Calculations on S substituting for O in Ca6Al2O [C2/m] (1 in 4) with hybrid DFT (HSE06) yield a substitution energy E_sub of 2.3 eV. With MACE-MPA-0 (machine-learned potential), we obtain for RbAgC2 [P4/mmm] a VRH shear modulus G of 15.34 GPa, a Hill-averaged Young's modulus of 39.93 GPa and a Poisson's ratio from the Hill-averaged bulk and shear moduli of 0.302. With hybrid DFT (HSE06), we obtain for Y substituting for Ti (10-fold site) in Ti2PtNiSi2 [R3m] (1 in 8) a theoretical widest band gap in the vicinity of the Fermi level of 1.190 eV and a theoretical energy separation between the highest filled and lowest empty states of 0.000 eV. Calculations on Cd3HgSeTe3 [Cm] with HISS yield a theoretical E_g^dir of 1.120 eV.